Simulation summary

DFT-PBEsol gives Zr2Nb2Cu (I4/mmm) an electronic density of states near the Fermi level (within about 0.2 eV) of 1.113 states/eV per atom, a Hill-averaged shear modulus GH of 39.46 GPa, an isotropic Young's modulus in the Voigt–Reuss–Hill (VRH) scheme of 107.8 GPa, a C11 of 205.5 GPa, a C12 of 106.7 GPa and a C13 of 110.0 GPa.
DFT-PBEsol gives LiNiAl2 (Fm-3m, cubic) (on the lattice of LiPtAl2) an electronic density of states near the Fermi level (within about 0.2 eV) of 0.270 states/eV per atom, an avg. Fermi velocity vF of 8.974 10⁵ m/s, a max. atomic spin moment ms of 0.000 Bohr magnetons, an intraband plasma frequency ωp (isotropic average) of 6.580 eV and a direction-averaged resistivity scaling figure of merit (ρ0λ) of 10.57 10⁻¹⁶ Ω m².